compound, system, method, remark, result
gaseous TaCl5(OH2), name: aquapentachlorotantalum, r²SCAN-D4//ωB97X-D3(BJ), not checked against measurements, vertical IP 10.01 eV; adiabatic IE 9.62 eV; EA_vert 1.83 eV; adiabatic electron affinity (AEA) 2.19 eV; VDE (anion) 2.52 eV
bare W(110), "C atom (bonded to 3 H and C) of intact adsorbed BuOH, coverage 0.88 per nm²", r²SCAN+rVV10, -, distance from C to its nearest bonded H neighbour 1.09 angstrom; max. C-H bond distance 1.10 angstrom; C-C bond distance 1.52 angstrom; height z (z = 0 at the top heavy atom of the adsorbate-free surface) 3.9 angstrom
"Si0.5Ge0.5(100), with OH on each dimer's Si and H on its Ge, on alternate sides of the row", "recoil ejection of GeH from the surface, kick along the outward normal to the group GeH as a whole, which has 1 Ge-Ge and 2 Ge-Si bonds to the surface and whose Ge lies 2.12 Å below the highest atom, 1.22 nm² cell at 0 K, one trajectory after a recoil of 8.166 eV", r²SCAN molecular dynamics, -, PE gain (t = 11.8 fs) 0.92 eV; PE gain (t = 23.8 fs) 2.60 eV; PE gain (t = 38.8 fs) 4.22 eV; PE gain (t = 57.32 fs) 4.49 eV; PE gain (t = 82.86 fs) 5.85 eV; PE gain (t = 112.17 fs) 5.76 eV
tetragonal SrTiO3, "Cu_Ti center, charge -2, spin 1/2, about C1 symmetry, nucleus: O with 2 Ti at 1.93 to 2.03 Å and 2 Sr at 2.67 to 2.69 Å, 5.86 Å from the atom with the most spin", DD-PBE0 on HSE06 geometries, some of the distortion may be the host's own, isotropic hyperfine parameter a for ¹⁷O -3.14 MHz; uniaxial hyperfine constant b of the oxygen-17 nucleus (A∥ = a + 2b) -0.67 MHz; ¹⁷O CQ -1.10 MHz; N↑ − N↓ in the atom's Voronoi cell 0.004 electrons
bond scission of adsorbed CHC(O)O that gives CC(O)O* and H* on molybdenum (110), -, harmonic transition-state theory on RPBE//rev-vdW-DF2, -, "log10 k_fwd (s⁻¹) at 200 °C 2.8; log10 k_fwd (s⁻¹) at 300 °C 4.5; log10 k_fwd (s⁻¹) at 400 °C 5.7; log₁₀(k_−1/s⁻¹), reverse step, per site with θ = 1 for each reacting adsorbate, T = 300 °C 4.6"
gaseous LuF2, name: lutetium difluoride, binary-encounter-Bethe (BEB) theory on Hartree-Fock orbitals with an ωB97M-V threshold, not checked against measurements; Hartree-Fock's electronic state may differ from DFT's, total electron-impact ionization cross section at 50 eV 5.08 Å²; total electron-impact ionization cross section at 70 eV 5.68 Å²; total electron-impact ionization cross section at 100 eV 5.91 Å²; total electron-impact ionization cross section at 200 eV 5.39 Å²; total electron-impact ionization cross section at 500 eV 3.76 Å²; total electron-impact ionization cross section at 1000 eV 2.55 Å²
β-Si3N4, Ar_i center, r²SCAN with HSE06 band edges, a lower state may be missing, sole stable charge state 0.00 e
the reaction Ta((CH3)3CN)(N(CH3)2)2N* → Ta((CH3)3CN)(N(CH3)2)2* + N* on N-terminated ε-TaN(10-11), -, optB88-vdW//rev-vdW-DF2, this method puts whole depositions too far uphill, energy of reaction with all species adsorbed separately -0.27 eV
an isolated pair of neutral V and Ta atoms, "lowest electronic state found, the interaction energy over the bare nuclei's repulsion", scalar-relativistic r²SCAN, not checked against measurements, interatomic screening function at 0.7 Å separation 0.0185; interatomic screening function at 0.8 Å separation 0.0119; interatomic screening function at 0.9 Å separation 0.00769
shorted metal-ferroelectric-metal structure of Pca2_1 ZrO2(111) with N-terminated MoN(0001) as top and bottom electrodes, "abrupt single-domain model, 6 cation planes across the film, NiAs-type MoN lattice-matched to the film by strain, polarization (cubic fluorite reference) pointing toward higher plane numbers", r²SCAN+rVV10, not checked against measurements; an electrode reconstructed; the film became distorted at an interface, mean Bader charge per cation in cation plane 1 2.67 e; mean Bader charge per cation in cation plane 2 2.69 e; mean Bader charge per cation in cation plane 3 2.69 e; mean Bader charge per cation in cation plane 4 2.68 e; mean Bader charge per cation in cation plane 5 2.68 e; mean Bader charge per cation in cation plane 6 2.65 e
SrF2(111), "reaction Sr(acac)2* → Sr vacancy + Sr(acac)2(g) at a top Sr atom (originally bonded to 7 F), lateral cell area of 1.29 nm²", ωB97M-V//r²SCAN+rVV10, not checked against measurements; crowded by its periodic images, E_des of the etch product 5.26 eV
pristine (100) surface of TiN, "TiCl4 adsorbed on a full inhibitor layer of butanethiol (bound by BuSH → C4H9S* + ½ H2; 5.6 per nm²), less one molecule per cell,, 1.78 nm² slab cell, gas phase at 10 Pa", transition-state theory on rev-vdW-DF2//r²SCAN+rVV10, not checked against measurements; its electronic state is in doubt; the reference layer relaxed to a lower form; with estimated vibrations, "log10 of the equilibrium fractional coverage by the intact molecule at 250 °C, ignoring reactions -9.1"